At the HSE06 level, trigonal MgYNi$_2$Ga$_2$ in P$\bar{3}$m1, No. 164 shows a density of states within about 0.2 eV of the Fermi energy of 0.483 states/eV per atom.

At the SCAN level, tetragonal SrMg$_2$InZn in I4mm, No. 107 (fixed SrMg$_2$InSn cell) shows a density of states within about 0.2 eV of the Fermi energy of 0.606 states/eV per atom.

According to MS-PBEl, Mg4IrRhSn2 in P-6m2 has a density of states within about 0.2 eV of the Fermi energy of 0.399 states/eV per atom.

According to HSE06, Sr2IrCoSi2 in P-4m2 has a density of states within about 0.2 eV of the Fermi energy of 0.403 states/eV per atom.

At the r²SCAN+rVV10 level, tetragonal Y$_3$RuNi$_2$ in P4/mmm, No. 123 (fixed Y$_3$RuAu$_2$ cell) shows a density of states within about 0.2 eV of the Fermi energy of 0.584 states/eV per atom.

According to rev-vdW-DF2, tetragonal TiCu$_2$Sn in P4/mmm, No. 123 has a density of states within about 0.2 eV of the Fermi energy of 0.747 states/eV per atom and an average v$_F$ of 3.240 10⁵ m/s.

According to LAK, tetragonal Nb$_3$Pt$_4$ in I4/mmm, No. 139 has a density of states within about 0.2 eV of the Fermi energy of 0.551 states/eV per atom.

At the vdW-DF3-opt2 level, V3S2 in I4/mmm shows a density of states within about 0.2 eV of the Fermi energy of 0.689 states/eV per atom.

At the r2SCAN level, orthorhombic IrPt$_2$Al$_3$ in Cmmm, No. 65 shows a density of states within about 0.2 eV of the Fermi energy of 0.322 states/eV per atom, a direction-averaged Drude plasma frequency of 6.518 eV and a directionally averaged resistivity–mean free path product of 10.39 10⁻¹⁶ Ω m².

At the PBEsol level, hexagonal YAl$_2$ in P6/mmm, No. 191 shows a density of states within about 0.2 eV of the Fermi energy of 0.408 states/eV per atom and an average v$_F$ of 5.770 10⁵ m/s.

At the r²SCAN+D3(BJ) level, hexagonal Sb2Te in P-3m1 (+1.6% uniaxial strain along [1-100]) shows a density of states within about 0.2 eV of the Fermi energy of 0.069 states/eV per atom, a strain energy of 1.300 meV per atom and a uniaxial stress (tension positive) of 0.846 GPa.

According to mBEEF, TiMo2Al2 in P4/mbm has a density of states within about 0.2 eV of the Fermi energy of 0.315 states/eV per atom.

According to LDA, WAlO4 in Cmmm (-4.5% uniaxial strain along [001]) has a density of states within about 0.2 eV of the Fermi energy of 0.199 states/eV per atom.

According to rev-vdW-DF2, monoclinic Au$_3$CuAg$_2$ in C2/m, No. 12 (uniaxial strain ε = -1.5% along [010]) has a density of states within about 0.2 eV of the Fermi energy of 0.255 states/eV per atom.

At the vdW-DF level, orthorhombic V$_5$Cu in Cmmm, No. 65 shows a density of states within about 0.2 eV of the Fermi energy of 1.284 states/eV per atom.

At the HSE12s level, tetragonal RhPt$_2$Zn in P4/mmm, No. 123 shows a density of states within about 0.2 eV of the Fermi energy of 0.592 states/eV per atom and an average v$_F$ of 5.261 10⁵ m/s.

At the LDA level, hexagonal TiGaAl in P$\bar{6}$m2, No. 187 (fixed ScGaAl cell) shows a density of states within about 0.2 eV of the Fermi energy of 0.771 states/eV per atom and an average v$_F$ of 3.242 10⁵ m/s.

According to HISS, hexagonal Sr$_2$Zn$_2$GeSn in P$\bar{6}$m2, No. 187 has a density of states within about 0.2 eV of the Fermi energy of 0.161 states/eV per atom.

At the r2SCAN level, tetragonal Y$_4$AgZn in P4/mmm, No. 123 shows a density of states within about 0.2 eV of the Fermi energy of 1.294 states/eV per atom, a direction-averaged Drude plasma frequency of 2.518 eV, an unscreened plasma energy in the basal plane of 2.736 eV, an ω$_p$ ∥ c of 2.013 eV, a directionally averaged resistivity–mean free path product of 22.30 10⁻¹⁶ Ω m² and a bulk resistivity × MFP, basal plane of 20.80 10⁻¹⁶ Ω m².

According to MS-B86bl, orthorhombic Si$_2$Ge$_3$C in Imm2, No. 44 (under biaxial strain of -0.5% in the (001) plane) has a density of states within about 0.2 eV of the Fermi energy of 0.028 states/eV per atom, a strain energy of 0.764 meV per atom and a mean biaxial stress (tension positive) of -0.982 GPa.

At the PBEsol level, cubic SrCd$_3$O$_4$ in Pm$\bar{3}$m, No. 221 shows a density of states within about 0.2 eV of the Fermi energy of 0.140 states/eV per atom.

At the PBEsol level, rhombohedral In$_3$Al$_2$P$_4$Sb in R3m, No. 160 (under biaxial strain of +3% in the (0001) plane) shows a density of states within about 0.2 eV of the Fermi energy of 0.034 states/eV per atom, a strain energy of 17.02 meV per atom and a mean biaxial stress (tension positive) of 3.572 GPa.

At the r2SCAN level, RbZn4P2Bi in R-3m shows a density of states within about 0.2 eV of the Fermi energy of 0.146 states/eV per atom.

According to PBEsol, trigonal BaLaSi$_2$Ge$_2$ in P$\bar{3}$m1, No. 164 (fixed BaLaAl$_2$Ge$_2$ cell) has a density of states within about 0.2 eV of the Fermi energy of 0.536 states/eV per atom, a direction-averaged Drude plasma frequency of 4.649 eV, an unscreened plasma energy in the basal plane of 5.204 eV, an ω$_p$ ∥ c of 3.270 eV, a directionally averaged resistivity–mean free path product of 14.44 10⁻¹⁶ Ω m² and a bulk resistivity × MFP, basal plane of 12.14 10⁻¹⁶ Ω m².

According to r²SCAN+D3(BJ), trigonal HfV$_2$SSe$_5$ in P3m1, No. 156 has a density of states within about 0.2 eV of the Fermi energy of 0.396 states/eV per atom, a spin polarization near the Fermi level of 79.01 % and a highest spin magnetic moment among all atomic sites of 1.373 μB.

At the r²SCAN+SOC level, tetragonal VTa$_2$ in I4/mmm, No. 139 shows a density of states within about 0.2 eV of the Fermi energy of 1.467 states/eV per atom and an average v$_F$ of 3.909 10⁵ m/s.

According to HSE06, diamond cubic Sn has a density of states within about 0.2 eV of the Fermi energy of 0.011 states/eV per atom.

According to SCAN, cubic NbRu$_2$Zn in Fm$\bar{3}$m, No. 225 (at a pressure of 10 GPa) has a density of states within about 0.2 eV of the Fermi energy of 0.784 states/eV per atom and an average v$_F$ of 3.816 10⁵ m/s.

At the LAK level, cubic CaMgZnAl in F$\bar{4}$3m, No. 216 (at a pressure of 1.5 GPa) shows a density of states within about 0.2 eV of the Fermi energy of 0.264 states/eV per atom and an average v$_F$ of 10.34 10⁵ m/s.

At the r²SCAN+rVV10 level, cubic V$_6$IrAu in Pm$\bar{3}$, No. 200 shows a density of states within about 0.2 eV of the Fermi energy of 1.084 states/eV per atom.

According to LDA (VWN), tetragonal VCuAl$_2$ in P4/mmm, No. 123 has a density of states within about 0.2 eV of the Fermi energy of 0.412 states/eV per atom and an average v$_F$ of 3.732 10⁵ m/s.

According to AM05, rhombohedral Co$_2$NiGe$_2$ in R3m, No. 160 (at a pressure of 8 GPa) has a density of states within about 0.2 eV of the Fermi energy of 0.485 states/eV per atom.